TaMo (P4/mmm), 3 + 3 superlattice; PBEsol; c-axis resistivity scaling figure of merit (ρ0λ): 10.82 10⁻¹⁶ Ω m²
Y2Te2Se, sheet, two layers, parallel, Te over Y; revPBE+D3(BJ)-ATM; bilayer binding energy: 0.471 J/m²
SeTeW, sheet, bilayer, 180° twist, Te on top of Se; PBE+D3(BJ) (remark: doubtful); electron affinity χ: 4.42 eV
ordered W0.5Mo0.5S2 (P-6m2); rev-vdW-DF2; stiffness matrix element C44: 16.20 GPa; Poisson's ratio νH in the Hill approximation: 0.218
BiSbSeTe2, sheet; optB86b-vdW; calculated direct gap Eg,dir: 1.073 eV
TaNbN2 (P-6m2); PET-MAD-S 1.6 (machine-learned potential); mean atomic volume: 10.8 Å^3/atom
PS2SbTa2 (Cm); PBE; mean atomic volume: 19.6 Å^3/atom
GeO4Ti (I-4m2), periodic 1/1 multilayer; rigid-ion Morse (force field); mean atomic volume: 10.8 Å^3/atom
TiPdPtNiSi4 (Pm), 1 + 1 superlattice; rSCAN (remark: doubtful: it includes the strain energy of another functional's geometry); formation enthalpy: -0.47 eV/atom
HfSTe, sheet, bilayer, 180° twist, Te on top of Te; PBE+D3(BJ); a: 3.748 Å; mean distance to the closest neighbouring atom: 2.653 Å; vertical distance between the top and bottom atoms: 9.558 Å; distance between the centres of the two layers: 6.325 Å
MnSi2W (Amm2); PBEsol; mean atomic volume: 13.0 Å^3/atom
Ge2Ni2PtRuSi2 (P1), periodic 2/2 multilayer; revPBE; electronic density of states near the Fermi level (within about 0.4 eV): 0.330 states/eV per atom
half-Heusler BiGdPt; RPBE; calculated band gap: 0.00 eV
ordered Mo0.5W0.5B4 (Pmmm), periodic 1/1 multilayer; PBEsol; average distance d_avg from Mo to the 12 nearest atoms: 2.271 Å
Fe2Co3Ni3 (P-4m2); PET-OMat-S (machine-learned potential); stiffness matrix element C44: 138.0 GPa
AuO2Pb (P63/mmc); TPSS (remark: doubtful: it includes the strain energy of another functional's geometry); formation enthalpy: -0.54 eV/atom